First-principles data

compound, space group, method, remark, result
Ag₃InSb₂, Cmcm, PET-OMAD-S (machine-learned potential), -, lowest optical phonon at the zone centre (negative if imaginary) 28.11 cm⁻¹
CaAsP2, P-1, DFT (PBEsol), doubtful: it relaxed to a cell whose proportions differ from the given one's by over 8%, lowest optical phonon at the zone centre (negative if imaginary) 68.27 cm⁻¹; mean electronic relative permittivity 14.91; long-wavelength refractive index (mean over directions) 3.861
Pt₆CoSi₇, P4/mmm, DFT (r2SCAN), -, lowest optical phonon at the zone centre (negative if imaginary) -37.34 cm⁻¹
S (elemental sulfur), P3₂21, PET-MAD-S 1.6 (machine-learned potential), -, lowest optical phonon at the zone centre (negative if imaginary) 96.70 cm⁻¹
Sc4As3S, Cmmm, SevenNet-l3i5 (machine-learned potential), -, lowest optical phonon at the zone centre (negative if imaginary) 87.64 cm⁻¹
SrGeN2O8, C2/m, DFT (PBEsol), -, lowest optical phonon at the zone centre (negative if imaginary) -54.27 cm⁻¹; mean electronic relative permittivity 3.591; long-wavelength refractive index (mean over directions) 1.895
KTaSe₂, P6₃/mmc, SG4, -, lowest optical phonon at the zone centre (negative if imaginary) 34.05 cm⁻¹; mean electronic relative permittivity 11.23; long-wavelength refractive index (mean over directions) 3.351
AgHg2GaTe4, I-42m, DFT (PBEsol), -, lowest optical phonon at the zone centre (negative if imaginary) 25.03 cm⁻¹